First-principles data

Task: estimate the r²SCAN result for Li₂MgN₂H₂ (Pbcn).
Answer: magnitude of e²qQ/h at the N site 2.92 MHz, highest N NQR frequency 2.28 MHz, EFG tensor eigenvalue V_zz for H 3.79 ×10²¹ V/m², EFG asymmetry parameter η at the H site 0.03, magnitude of e²qQ/h at the H site 0.262 MHz and highest H NQR frequency 0.199 MHz